[r2SCAN] In-Ga-O in the amorphous phase (In:Ga at. ratio 3:1), H atom (neighbours Ga at 1.66 Å (which has 4 O), In at 2.07 Å (5 O); nearest O at 2.39 and 2.69 Å; H at 2.10 Å) at an O vacancy holding two H (charge 0; as two H on metals; the missing O was bonded to 2 In and 2 Ga; nearest metals Ga at 2.1 Å, In at 2.1 Å, Ga at 2.2 Å, In at 2.5 Å and Ga at 3.3 Å) (remark: such values missed their lab check, which had only other elements; a learned potential made the glass): C_Q (e²qQ/h) of ²H = 0.049 MHz, EFG tensor asymmetry = 0.49
[HSE06 on r²SCAN geometries] amorphous InGaZnO₄, H atom (neighbours In at 1.90 Å (which has 5 O), Zn at 1.96 Å (3 O), In at 1.98 Å (4 O); nearest O at 2.60 and 2.65 Å) at an O vacancy holding two H (charge 0; as two H on metals; the missing O was bonded to 3 In and 1 Zn; nearest metals In at 1.8 Å, Zn at 2.0 Å, In at 2.2 Å, In at 2.6 Å and Ga at 3.5 Å) (remark: such values missed their lab check, which had only other elements; a learned potential made the glass; includes a lasting rearrangement of the glass): C_Q (e²qQ/h) of ²H = 0.054 MHz, EFG tensor asymmetry = 0.48
[LAK on r²SCAN geometries] amorphous In-Ga-Zn-O (In:Ga:Zn = 2:1:2), H atom (neighbours Zn at 1.71 Å (which has 3 O), Zn at 1.74 Å (4 O); nearest O at 2.50 and 2.61 Å) at interstitial H (charge -1; as H on metal; nearest metals Zn at 1.7 Å, Zn at 1.7 Å, In at 2.7 Å, In at 3.2 Å and Zn at 3.4 Å) (remark: such values missed their lab check, which had only other elements; a learned potential made the glass; usually not the lowest form at this charge): C_Q (e²qQ/h) of ²H = 0.038 MHz, EFG tensor asymmetry = 0.87
[LAK on r²SCAN geometries] amorphous In-Ga-Zn-O (In:Ga:Zn = 5:1:6), H atom (neighbours Zn at 1.62 Å (which has 3 O), In at 2.04 Å (5 O); nearest O at 2.71 and 2.83 Å) at interstitial H (charge -1; as H on metal; nearest metals Zn at 1.6 Å, In at 2.0 Å, Zn at 3.0 Å, Ga at 3.1 Å and Zn at 3.2 Å) (remark: such values missed their lab check, which had only other elements; a learned potential made the glass; usually not the lowest form at this charge): C_Q (e²qQ/h) of ²H = 0.071 MHz, EFG tensor asymmetry = 0.14